Computed values

LDA run on GaAl3N2As2 (P3m1) finished: volume = 15.9 Å³/atom
LDA run on GePW2 (P4mm) finished: volume = 14.2 Å³/atom